DFT results

compound; symmetry; case; method; remark; result
diamond cubic Si; Fd-3m; Pt on a lattice site adjacent to In on a lattice site, charge 0, spin 1/2, about Cs symmetry, nucleus: Si with 1 Pt at 2.34 Å and 3 Si at 2.34 to 2.35 Å, with the most spin; DD-PBE0 on HSE06 geometries; the isotropic part lacks core polarization; "²⁹Si Fermi contact term -54.5 MHz; ²⁹Si anisotropic hyperfine parameter b (with A∥ = a + 2b) -23.3 MHz"
Si in place of Hf at the 180° domain wall on (010) in polar orthorhombic (Pca21) HfO2; -; with the tetragonal pattern kept and the polar layers in register, at +1% biaxial strain across the polar axis, charge 0, defect at (0, 0, 0) of the non-polar parent's cell, one defect per 53 Å² of wall; r2SCAN on r2SCAN+rVV10 geometries; "not checked against measurements; the wall slides freely from some places; the wall is held partway through a step, so it depends on the defects' spacing"; trapping energy of the defect at the domain wall, positive if attractive 0.880 eV
product complex of the vapor-phase ligand redistribution RuOF₄ + TiCl₄ → RuOClF₃ + TiCl₃F; -; singlet state; ωB97X-D3(BJ); -; "Ru–F distance (bond broken in the reaction) 4.41 Å; Mayer bond order (MBO) of the Ru–F bond cleaved during the reaction 0.00; Ti–Cl distance (bond broken in the reaction) 2.77 Å; Mayer bond order (MBO) of the Ti–Cl bond cleaved during the reaction 0.31; separation of the ruthenium and chlorine atoms between which the reaction forms a bond 2.28 Å; ruthenium-chlorine bond order from Mayer analysis for the bond that the reaction forms 0.93"
Mg_2 on Mo(110)-(2×1)-O (0.5 ML, threefold hollow sites); -; minimum-energy geometry found, adsorbate–surface reaction allowed; r2SCAN+rVV10; it reacts with the surface, and a lower structure may well be missing; "shortest Mg-Mg bond length in the cluster 2.84 Å; distance to the nearest surface O atom 1.96 Å; total Hirshfeld spin moment of the cluster 0.0 μ_B; E_adh (vs. isolated cluster at its as-adsorbed geometry, positive if bound) 4.68 eV"
cleavage of the Mo–O bond by aqueous OH⁻ in the MoO₂(OH)-OMoO₂OH cluster model of MoO₃; -; microsolvated with 1 extra H2O, 1 mol·L⁻¹ etchant, hydrolysis mechanism; LC-ωPBE-D3(BJ)/SMD//B3LYP-D4; "this method missed its lab check; the metal has fewer neighbors than in many solids, so may react far more easily than its film; the metal may hold too few waters; with so few waters the barrier may be far off; ωB97M-V's barriers on metals are below measured ones; forms with a further bridge, which can be much lower, were left out"; "ΔG‡ at 25 °C (maximum rise in G from the reactants or any prior minimum) 14.3 kJ/mol; base-10 logarithm of the per-bond Eyring rate in s⁻¹ at 25 °C and an etchant concentration of 1 mol L⁻¹ 10.3"
bare a-InGaZnO₄ surface; -; one impact of a neutral 35 eV Ar atom, normally incident, offset 0.1 Å from the centre of the widest interatomic gap at the top, straight-line path 1.13 Å from the O 1.8 Å below the top and 1.83 Å from the Zn 2.4 Å below the top, T_s = 0 K; r2SCAN molecular dynamics; "one trajectory, not a mean; a learned potential made the glass"; "max. recoil energy (target In atoms) 6.13 eV; max. recoil energy (target Ga atoms) 0.98 eV; max. recoil energy (target Zn atoms) 3.29 eV"
cleavage of Ni(CH₂CHCH₂)₂* into Ni(CH₂CHCH₂)(CH₂CCH₂)* + H* on a δ-Ni₂Si(100) slab (cell axes b < a < c) terminated by Ni and pre-covered by 5.7 Cl per nm²; -; periodic surface cell of 1.05 square nanometres; harmonic transition-state theory on RPBE//rev-vdW-DF2; "the layer rearranges into a higher form than its reference, and a lower one may exist; DFT didn't follow the whole path; may be too fast, as any rise to the separated fragments isn't counted"; log10 of the reactive sticking coefficient at 300 °C, neglecting site blocking by the layer -21.0
gas-phase dissociative electron attachment e⁻ + PtMe3(NH2) → PtMe3⁻ + NH2; -; -; PBE0-D3(BJ)//ωB97X-D3(BJ); not checked against measurements; E_th (thermochemical, 0 K) 0.64 eV